{"compound": "hexagonal lanthanum oxide", "space_group": "P-3m1", "system": "defect pair of a H interstitial defect and a H interstitial defect, charge -1, spin 1/2, about C2 symmetry, nucleus: La with 7 O at 2.35 to 2.76 Å, 4.81 Å from the atom with the most spin, mean of 2 alike", "method": "r²SCAN on HSE06 geometries", "remark": "this charge is never the stable one; the isotropic part lacks core polarization", "isotropic ¹³⁹La hyperfine coupling a [MHz]": 25.5, "axial ¹³⁹La hyperfine coupling b (A∥ = a + 2b) [MHz]": 3.77}